At the r²SCAN+rVV10//rev-vdW-DF2 level, SiH3Cl adsorbed on Si-terminated Mo3Si(110) precovered with 7.4 Br per nm² (1.35 nm² cell) (remark: a rough estimate, and no saddle) shows an E_pen through the adlayer (relative to the gas phase) of 0.56 eV.
According to PBEsol on HSE06 geometries, the complex formed by Si substituting for Hf and Si substituting for Hf in monoclinic HfO2 [P2_1/c, no. 14] (charge -1, spin 1/2, about C1 symmetry, nucleus: O with 1 Si at 1.67 Å and 2 Hf at 2.12 to 2.19 Å, 1.67 Å from the atom with the most spin) (remark: this charge is never the stable one) has an isotropic part of the ¹⁷O hyperfine tensor of -51.3 MHz, an A_dip(¹⁷O) (A∥ = A_iso + 2A_dip) of -7.12 MHz, an oxygen-17 quadrupole coupling constant (QCC) of -3.28 MHz and a Voronoi spin population of the atom of 0.046 electrons.
According to PBEsol + non-self-consistent spin-orbit coupling on rescaled r²SCAN geometries, an unsupported nanowire of diameter 0.96 nm with its axis along [100], made of Al2Au [Fm-3m, no. 225] (longitudinal transport at 300 K, one 24-atom Al16Au8 unit per period) (remark: not checked against measurements) has a ballistic conductance of 3.32 G₀, a conductance per unit cross-section in the ballistic limit of 0.357 ×10¹⁵ S/m², a ballistic G/A as a fraction of the bulk value of 0.540 and a ratio of electrical conductivity to that of the bulk for a common constant relaxation time of 0.263.
According to HSE06-D3(BJ)//r²SCAN+rVV10 with a ωB97M-V cluster correction, the reaction N-H* + MoCl5 → N-MoCl4* + HCl (first ligand exchange) on β-Si3N4(0001) with 6.0 surface NH2 and 6.0 surface NH species per square nanometre (1.50 nm² simulation cell) (remark: r2SCAN+rVV10 missed its lab check on barriers; a lower path may exist) has an activation energy (largest minimum-to-saddle rise) of 0.39 eV and a transition-state energy relative to the separated reactants of -1.06 eV.
According to a mean-field microkinetic model on RPBE//rev-vdW-DF2 (worse than guessing on published processes), three-step thermal ALD of Mo5Si3 with Mo(CO)6, SiH4 and H2 pulses, in that order, on Si-terminated Mo5Si3(110) (doses: 10 Pa for 2 s then 100 Pa for 10 s then 100 Pa for 10 s, with 5 s purges) (remark: this model missed its lab check; growth from the precursor alone may be false; the model has no sink for the precursor's carbon, so any that stays limits growth; no growth of Mo5Si3; that may be false, as this functional puts deposition too far uphill) has a net Mo deposition per ALD cycle at 400 °C of 0.00 atoms/nm² and a net Si deposition per ALD cycle at 400 °C of 0.00 atoms/nm².
According to PBEsol on rescaled r²SCAN geometries, a freestanding (11-20) thin film (t = 0.8 nm) of Al3Ni2 [P-3m1, no. 164] (number of atomic layers N = 4) has a Fermi-level DOS per atom of 0.411 states/(eV atom).
According to r2SCAN, an H atom (of a hydroxyl; nearest O at 1.019 and 1.59 Å; its O has In at 2.22 Å (which has 5 O), In at 2.23 Å (5 O), In at 2.23 Å (6 O)) at interstitial H (charge +1; as a hydroxyl; nearest metals Ga at 2.4 Å, In at 2.6 Å, In at 2.6 Å, In at 2.7 Å and In at 2.9 Å) in a-In-Ga-O (cation ratio In:Ga = 1:1) (remark: such values missed their lab check, which had only other elements; a learned potential made the glass) has a C_Q (e²qQ/h) of ²H of 0.149 MHz and an asymmetry parameter η of the electric field gradient tensor of 0.02.
At the r²SCAN+rVV10 level, a Se vacancy with added NH near the interface of amorphous HfO2 on monolayer WSe2 (distance to interface 1 = 1.6 Å, in 1L-WSe2) (remark: one site in one model; one charge is only metastable; the same calculation in HSE06 missed its lab check) shows a Fermi level at the 0/-1 charge-state crossover, relative to the monolayer WSe2 VBM of 1.58 eV.
At the optB88-vdW//rev-vdW-DF2 level, the surface reaction N2O(ads) → NO(ads) + N(ads) on Rh(111) precovered with 1.9 ethylcyclopentadienyl groups per nm² (periodic surface cell of 1.57 square nanometres) (remark: the same calculation in rev-vdW-DF2 missed its lab check on clean surfaces' barriers; the clean surface's cell may differ in width) shows a transition-state energy relative to that on the clean surface, both referenced to the gas phase of -0.03 eV.
According to PBEsol, a single W adatom on Pt(111) under 3% of biaxial tension (remark: not checked against measurements; the adatom is metastable, as it's lower once it enters or rearranges the surface) has a ΔE_hop, easy direction of 0.629 eV.
According to rev-vdW-DF2, SiH3SiHSiH3 adsorbed on the CO-precovered Si-terminated CoSi2(111) surface (3.6 CO/nm²) (periodic surface cell of 1.12 square nanometres) (remark: this method missed its lab check on clean surfaces; an adsorbed state may be short-lived) has a ΔE_form (ref. SiH4(g) and H2(g)) of -0.82 eV.
According to r²SCAN+rVV10, the band of the antisymmetric Si-O stretch of O bonded to two Si (one mode per cell) at the reacting site before the step O-SiMe3* + Si2Cl6 → O-Si(SiCl3)Cl2* + SiMe3Cl (earlier: SiMe3(NMe2) binds at O-H and loses NMe2 as HNMe2; SiCl3 = trichlorosilyl) on α-cristobalite SiO2(101) with 4.9 single silanols per nm² (1.6 nm² cell) (remark: not checked against measurements) has an IR intensity per cell from the dynamic dipole normal to the surface of 370 km/mol.